DFT results

Compound	System	Functional	Remark	out-of-plane IR intensity per cell [km/mol]
α-cristobalite SiO$_2$(101) surface with 4.9 single silanol groups per nm²	band of the symmetric N-C stretch of CH3 bonded to N (mixed with the torsion of OH bonded to Si; the lower in wavenumber of 2 such; one mode per cell) at the reacting site after the step O-SiMe3* + SiH(NMe2)3 → O-SiH(NMe2)2* + SiMe3(NMe2) (earlier: SiMe3(NMe2) binds at O-H and loses NMe2 as HNMe2), lateral cell size 1.6 nm²	rev-vdW-DF2	not checked against measurements; the product may have lower forms	11